Calculated properties

Si2CGe(11-20) (#160), film 6.8 angstroms in thickness; r2SCAN meta-GGA; density of states within about 0.2 eV of the Fermi energy 0.220 states/eV per atom
PbSiAs2 (#160), two-dimensional (2D) nanosheet, N = 2 layers; PBE+D3(BJ) (remark: doubtful); work function φ 3.7 eV
MnFeGe2(100) (#4), film 4.6 angstroms in thickness; GGA-PBEsol; work function φ 4.7 eV
AlPb (C2/m), (100) surface, 5.3 Å film; BLYP; density of states within about 0.2 eV of the Fermi energy 0.565 states/eV per atom
LuScSi2O7 (#5), neutral vacant Si site (VSi), supercell of 33 atoms; r2SCAN meta-GGA; net magnetic moment of the simulation cell (spin only) 4 μ_B; maximum spin magnetic moment on a single atom 0.871 μ_B
ordered GeAs0.5P0.5 (#8), two-dimensional (2D) nanosheet, N = 2 layers; PBE+D3(BJ); ⟨dNN⟩ 2.406 Å; vertical distance between the top and bottom atoms 11.34 Å; average layer spacing d_avg 6.338 Å
alpha-Ga2O3 (R-3c); DFT-LDA (remark: doubtful: it includes the strain energy of another functional's geometry); formation energy -2.2 eV per atom [lab value: Ga2O3 (β, monoclinic, C2/m): formation enthalpy = -1089.1 kJ/mol, or -2.2576 eV/atom]
β-brass (CuZn), (110) facet, film 6.2 angstroms in thickness; GGA-PBEsol; specific surface energy 1.4 J/m²
ordered MgSn0.5Si0.5N2 (#82), Cu atom occupying a Mg lattice site (CuMg) (site 1 of 2), site fraction 1/8; AM05 (remark: doubtful); net magnetic moment of the simulation cell (spin only) 0.124 μ_B; maximum spin magnetic moment on a single atom 0.054 μ_B
Si3C2Ge (C2); DFT-LDA; calculated width of the largest electronic gap close to EF 0.380 eV; calculated E_gap (HOMO-LUMO) 0.380 eV
3R-WS2 (#160), two-dimensional (2D) nanosheet, 1-layer slab; GGA-PBEsol; CBM depth below vacuum 3.6 eV
ordered LiTa0.5Nb0.5O3 (#5); GGA-PBEsol; a 5.039 Å; unit-cell edge length b 9.595 Å; unit cell dimension c 5.045 Å; mass density 5.349 g/cm³; ⟨dNN⟩ 1.979 Å; ∠(a, c) of the conventional cell 102.4 deg
stishovite (SiO2) (P42/mnm), (110) surface, 14.7 Å film; r2SCAN meta-GGA (remark: doubtful: it includes the strain energy of another functional's geometry); specific surface energy 1.4 J/m² [lab value: SiO2 (phase not stated): mean surface energy = 0.307 J/m² (silica)]
WMoN2 (P3m1), (11-20) surface, 7.3 Å film; PET-OMAD-S (machine-learned potential); specific surface energy 1.6 J/m²
SnSSe, neutral vacant Sn site (VSn) (next to 2 S and 4 Se) in a sheet, supercell of 27 atoms; HSE06 hybrid DFT; calculated width of the largest electronic gap close to EF 1.557 eV; calculated E_gap (HOMO-LUMO) 1.557 eV
Pd4S (#114); r2SCAN meta-GGA (remark: doubtful: it includes the strain energy of another functional's geometry); formation energy -0.2 eV per atom [lab value: formation enthalpy = -16.5 kcal/mol (298 K)]
NbCrP(001) (#62), film 3.7 angstroms in thickness; GGA-PBE; magnetization M 0.2 Bohr magnetons per atom
ordered Mg0.5Zn0.5O (#166), neutral vacant O site (VO), supercell of 28 atoms; GGA-PBE; calculated width of the largest electronic gap close to EF 2.587 eV; calculated E_gap (HOMO-LUMO) 2.587 eV [lab value: Mg0.5Zn0.5O (alloy): band gap = 4.5 eV (film)]
ordered Ga0.5Al1.5BN3 (#8); GGA-PBE; ⟨ε∞⟩ 4.989; isotropically averaged refractive index n(λ → ∞) 2.233
Ti2CoCuSb2 (#160); GGA-PBEsol; average volume per atom 17 Å3/atom
Ag2S (Cmcm), (010) surface, 6.9 Å film; r2SCAN meta-GGA; specific surface energy 0.2 J/m²
ScSbTe3 (P2/m), sheet, 1 layer; PBE+D3(BJ); energy of cleavage 0.4 J/m²
AgCuSn (I4/mmm), Au substituting for Cu, 10% Au; GGA-PBE; density of states within about 0.4 eV of the Fermi energy 0.342 states/eV per atom
ZnSiS3(010) (#9), film 22.2 angstroms in thickness; GGA-PBE; calculated band-gap energy 1.7 eV